{"formula": "stannite CdCu2SiTe4", "case": "(001) plane strained biaxially by +0.5%", "xc": "DFT-r2SCAN", "E_strained − E_unstrained [meV per atom]": 0.286, "average in-plane stress (σxx + σyy)/2 (tensile > 0) [GPa]": 0.323}